Calculated properties

MgMn5Se6 (P-62m); PET-OMat-S (machine-learned potential) (remark: without LO-TO splitting); highest optical phonon frequency at Γ 245 cm⁻¹